NbWB3 (Cmcm) | r²SCAN | single-crystal elastic constant C44: 236 GPa | single-crystal elastic constant C55: 256 GPa | single-crystal elastic constant C66: 244 GPa
TaCo6Al5 (Cmmm) | r²SCAN | single-crystal elastic constant C11: 354 GPa | single-crystal elastic constant C12: 67.2 GPa | single-crystal elastic constant C13: 120 GPa | single-crystal elastic constant C22: 355 GPa | single-crystal elastic constant C23: 114 GPa | single-crystal elastic constant C33: 345 GPa
Ca2Zn3 (Cmcm) | r²SCAN | single-crystal elastic constant C11: 40.3 GPa | single-crystal elastic constant C12: 28.3 GPa | single-crystal elastic constant C13: 33.5 GPa | single-crystal elastic constant C22: 58.5 GPa | single-crystal elastic constant C23: 40.4 GPa | single-crystal elastic constant C33: 68.8 GPa
ScPSe3S (P-1) | r2SCAN+rVV10 | single-crystal elastic constant C24: -1.0 GPa | single-crystal elastic constant C25: 0.2 GPa | single-crystal elastic constant C26: 3.3 GPa | single-crystal elastic constant C34: 3.4 GPa | single-crystal elastic constant C35: -0.5 GPa | single-crystal elastic constant C36: 1.5 GPa
CaSn2N2 (R-3m) | r2SCAN+rVV10 | single-crystal elastic constant C11: 173 GPa | single-crystal elastic constant C12: 45.7 GPa | single-crystal elastic constant C13: 15.2 GPa | single-crystal elastic constant C33: 37.5 GPa | single-crystal elastic constant C44: 8.2 GPa | single-crystal elastic constant C14: -4.2 GPa
NbCo6Al5 (Cmmm) | r²SCAN | single-crystal elastic constant C11: 341 GPa | single-crystal elastic constant C12: 67.2 GPa | single-crystal elastic constant C13: 118 GPa | single-crystal elastic constant C22: 344 GPa | single-crystal elastic constant C23: 110 GPa | single-crystal elastic constant C33: 335 GPa
InGaF4 (C2/c) | r²SCAN | single-crystal elastic constant C46: -3.4 GPa
Hf2FeGe2 (C2/m) | r²SCAN | single-crystal elastic constant C46: 2.5 GPa
BaSr2Ge3S9 (P-1) | r2SCAN+rVV10 | single-crystal elastic constant C24: -7.3 GPa | single-crystal elastic constant C25: 3.0 GPa | single-crystal elastic constant C26: 5.9 GPa | single-crystal elastic constant C34: -6.3 GPa | single-crystal elastic constant C35: 7.0 GPa | single-crystal elastic constant C36: 1.4 GPa
MgAu8Ga2 (P-1) | r²SCAN | single-crystal elastic constant C24: 1.2 GPa | single-crystal elastic constant C25: 0.2 GPa | single-crystal elastic constant C26: 13.8 GPa | single-crystal elastic constant C34: -6.0 GPa | single-crystal elastic constant C35: -9.1 GPa | single-crystal elastic constant C36: 4.0 GPa
NbW4Mo (C2/m) | r²SCAN | single-crystal elastic constant C44: 125 GPa | single-crystal elastic constant C55: 132 GPa | single-crystal elastic constant C66: 157 GPa | single-crystal elastic constant C15: -10.7 GPa | single-crystal elastic constant C25: -13.9 GPa | single-crystal elastic constant C35: 21.7 GPa
Nb2CoAs (P21/m) | r²SCAN | single-crystal elastic constant C11: 360 GPa | single-crystal elastic constant C12: 125 GPa | single-crystal elastic constant C13: 126 GPa | single-crystal elastic constant C22: 310 GPa | single-crystal elastic constant C23: 143 GPa | single-crystal elastic constant C33: 277 GPa
BaAl4Sb2O12 (I4/m) | r²SCAN | single-crystal elastic constant C16: -33.8 GPa
La6SiP2Se3 (C2/m) | r2SCAN+rVV10 | single-crystal elastic constant C11: 162 GPa | single-crystal elastic constant C12: 25.5 GPa | single-crystal elastic constant C13: 30.5 GPa | single-crystal elastic constant C22: 127 GPa | single-crystal elastic constant C23: 67.4 GPa | single-crystal elastic constant C33: 120 GPa
Sc2O2Se (P-3m1) | r²SCAN | single-crystal elastic constant C11: 226 GPa | single-crystal elastic constant C12: 91.6 GPa | single-crystal elastic constant C13: 89.0 GPa | single-crystal elastic constant C33: 245 GPa | single-crystal elastic constant C44: 91.3 GPa | single-crystal elastic constant C14: 13.9 GPa
Ca2MgRh2In3 (Cm) | r²SCAN | single-crystal elastic constant C46: 2.3 GPa